Calculated properties

Q: What does r²SCAN give for Hf2SnN4 [Fd-3m]?
A: The modulus of elasticity in shear is 115 GPa and the modulus of elasticity in tension is 292 GPa.

Q: What does G₀W₀@r2SCAN give for Nd3Rb3S5Se [P6_3] (start: r²SCAN) (remark: 4f levels left out)?
A: The min. E_g^dir (G0W0, r2SCAN start) is 4.34 eV and the minimum direct gap minus fundamental gap from G0W0 on top of r2SCAN is 0.32 eV.

Task: estimate the r²SCAN result for Ti6NiSb6 [P-62m].
Answer: formation energy per atom -0.54 eV atom⁻¹

Q: What does r2SCAN, with the LDA for the positron give for GeNa2Pd3Pt3Si3 [Cm]?
A: The positron bulk lifetime τ_b is 183 ps.

Task: estimate the r²SCAN result for Ge3Ni6Sb [Pmc2_1].
Answer: calculated density 8.73 g/cc, energy relative to competing phases 29 meV/atom, cohesive energy of the solid 4.45 eV atom⁻¹ and D(E_F) 0.56 per eV per atom

Q: What does r²SCAN give for the (100) surface of YZr2N [Cmmm]?
A: The workfunction is 3.64 eV.

Task: estimate the r²SCAN result for a Co3CuGa4(110) slab [Im-3m].
Answer: ΔE_ads of undissociated H2 at the r²SCAN level -0.35 eV

Task: estimate the r²SCAN result for MnNiP [Pnma].
Answer: elongation of the Wulff polyhedron 1.09, degree of flatness of the equilibrium particle shape 1.03, surface area fraction of the dominant form on the equilibrium crystal shape 39 %, weighted surface energy γ̄ (Wulff shape) 1.31 J/m2, formation energy of a 5 nm nanoparticle -0.516 eV atom⁻¹ and sphericity of the equilibrium crystal shape 0.94

Q: What does r2SCAN0 give for Al16Hf7NO39P [P1]?
A: The formation energy per atom is -3.32 eV atom⁻¹.

Q: What does r²SCAN give for BaMgN3Ta [Cmcm]?
A: The calculated density is 7.13 g/cc, the energy relative to competing phases is 44 meV/atom and the cohesive energy of the solid is 5.61 eV atom⁻¹.

Task: estimate the r2SCAN, for its lowest face result for Gd2NaOs5Si5 [P4/nmm].
Answer: surface energy 0.24 J/m2 and work function 1.80 eV

Task: estimate the r2SCAN+rVV10 result for an InMg2N4P(102) slab [I-42m].
Answer: surface energy σ 2.04 J/m2